First-principles data

a single Ru adatom at a close-packed step of Ag(100) / r2SCAN+rVV10 (remark: the adatom is metastable, as it's lower once it enters or rearranges the surface) / energy at the step's foot relative to the terrace: -0.487 eV